Simulation summary

According to r2SCAN, Y3Sc3IrGe2 (Amm2, No. 38) has an intraband plasma frequency of 1.29 eV, an rms Fermi velocity ⟨v_F²⟩^(1/2) of 1.73 ×10⁵ m/s, a ρ_0λ product of 54.0 ×10⁻¹⁶ Ω m², a lowest plasma frequency ω_p of 0.61 eV, a maximum plasma frequency of 1.89 eV and a resistivity–mean free path product along the best axis of 26.9 ×10⁻¹⁶ Ω m².
At the r2SCAN level, MgHf2Ir2 (P4/mbm, No. 127) shows an intraband plasma frequency of 4.33 eV, an rms Fermi velocity ⟨v_F²⟩^(1/2) of 5.04 ×10⁵ m/s, a ρ_0λ product of 14.0 ×10⁻¹⁶ Ω m², a lowest plasma frequency ω_p of 3.37 eV, a maximum plasma frequency of 4.74 eV and a resistivity–mean free path product along the best axis of 12.0 ×10⁻¹⁶ Ω m².
At the r2SCAN+U level, Ca2FePdO6 (C2/m, No. 12) shows an intraband plasma frequency of 1.33 eV, an rms Fermi velocity ⟨v_F²⟩^(1/2) of 1.37 ×10⁵ m/s, a ρ_0λ product of 43.7 ×10⁻¹⁶ Ω m², a lowest plasma frequency ω_p of 1.17 eV, a maximum plasma frequency of 1.54 eV and a resistivity–mean free path product along the best axis of 35.0 ×10⁻¹⁶ Ω m².
According to r2SCAN, Zr3IrPtAuZn3 (P-6, No. 174) has an intraband plasma frequency of 3.33 eV, an rms Fermi velocity ⟨v_F²⟩^(1/2) of 4.06 ×10⁵ m/s, a ρ_0λ product of 19.4 ×10⁻¹⁶ Ω m², a lowest plasma frequency ω_p of 2.48 eV, a maximum plasma frequency of 4.58 eV and a resistivity–mean free path product along the best axis of 11.1 ×10⁻¹⁶ Ω m².
At the r2SCAN level, Ni5AuAl4 (P4/mmm) shows an intraband plasma frequency of 5.99 eV, an rms Fermi velocity ⟨v_F²⟩^(1/2) of 6.17 ×10⁵ m/s, a ρ_0λ product of 8.73 ×10⁻¹⁶ Ω m², a lowest plasma frequency ω_p of 5.62 eV, a maximum plasma frequency of 6.17 eV and a resistivity–mean free path product along the best axis of 8.20 ×10⁻¹⁶ Ω m².
According to r2SCAN, Y2AgAu3Al4 (P-4m2, No. 115) has an intraband plasma frequency of 5.31 eV, an rms Fermi velocity ⟨v_F²⟩^(1/2) of 7.08 ×10⁵ m/s, a ρ_0λ product of 12.9 ×10⁻¹⁶ Ω m², a lowest plasma frequency ω_p of 4.35 eV, a maximum plasma frequency of 5.74 eV and a resistivity–mean free path product along the best axis of 11.1 ×10⁻¹⁶ Ω m².
At the r2SCAN+rVV10 level, Ga2Nb3S6 (R32, No. 155) shows an intraband plasma frequency of 2.21 eV, an rms Fermi velocity ⟨v_F²⟩^(1/2) of 3.89 ×10⁵ m/s, a ρ_0λ product of 40.5 ×10⁻¹⁶ Ω m², a lowest plasma frequency ω_p of 0.39 eV, a maximum plasma frequency of 2.70 eV and a resistivity–mean free path product along the best axis of 27.3 ×10⁻¹⁶ Ω m².
At the r2SCAN+rVV10 level, Ba2Ag3InSb4 (P-4m2, No. 115) shows an intraband plasma frequency of 4.55 eV, an rms Fermi velocity ⟨v_F²⟩^(1/2) of 10.6 ×10⁵ m/s, a ρ_0λ product of 25.7 ×10⁻¹⁶ Ω m², a lowest plasma frequency ω_p of 0.45 eV, a maximum plasma frequency of 5.57 eV and a resistivity–mean free path product along the best axis of 17.2 ×10⁻¹⁶ Ω m².
At the r2SCAN level, La7Pt2Ge2 (Imm2, No. 44) shows an intraband plasma frequency of 1.54 eV, an rms Fermi velocity ⟨v_F²⟩^(1/2) of 1.88 ×10⁵ m/s, a ρ_0λ product of 42.9 ×10⁻¹⁶ Ω m², a lowest plasma frequency ω_p of 1.26 eV, a maximum plasma frequency of 1.85 eV and a resistivity–mean free path product along the best axis of 33.0 ×10⁻¹⁶ Ω m².
At the r2SCAN level, Ti2Ir3In2 (R-3m, No. 166) shows an intraband plasma frequency of 3.61 eV, an rms Fermi velocity ⟨v_F²⟩^(1/2) of 4.84 ×10⁵ m/s, a ρ_0λ product of 19.8 ×10⁻¹⁶ Ω m², a lowest plasma frequency ω_p of 3.43 eV, a maximum plasma frequency of 3.94 eV and a resistivity–mean free path product along the best axis of 17.4 ×10⁻¹⁶ Ω m².
At the r2SCAN level, Ca3YPd8 (R3m, No. 160) shows an intraband plasma frequency of 3.54 eV, an rms Fermi velocity ⟨v_F²⟩^(1/2) of 3.57 ×10⁵ m/s, a ρ_0λ product of 15.6 ×10⁻¹⁶ Ω m², a lowest plasma frequency ω_p of 3.36 eV, a maximum plasma frequency of 3.62 eV and a resistivity–mean free path product along the best axis of 15.2 ×10⁻¹⁶ Ω m².
At the r2SCAN level, CuS2 (R-3m) shows an intraband plasma frequency of 5.20 eV, an rms Fermi velocity ⟨v_F²⟩^(1/2) of 6.40 ×10⁵ m/s, a ρ_0λ product of 12.1 ×10⁻¹⁶ Ω m², a lowest plasma frequency ω_p of 4.84 eV, a maximum plasma frequency of 5.85 eV and a resistivity–mean free path product along the best axis of 9.44 ×10⁻¹⁶ Ω m².